| Formula | Space group | Case | Method | Result |
|---|---|---|---|---|
| La4Co2ZnCd2 | Pm | -1.5% biaxial strain in the (001) plane | r2SCAN | maximum distance from Cd to its first-shell neighbors 3.457 Å; strain component in the direction normal to (001) 1.769 % |
| MgCdSe2 | Amm2 | - | HSE06 | maximum distance from Cd to its first-shell neighbors 2.781 Å |